DFT results

compound & space group & theory & bulk modulus [GPa] \\
\hline
BaSrCa2Sb2O & I4mm & MACE-MPA-0 (machine-learned potential) & 43 \\